Simulation summary

formula  symmetry  system  functional  remark  magnetic moment per atom [μB/atom]
CeCoGe(100) surface  #129  4.1 Å slab  DFT-PBEsol  doubtful  0.12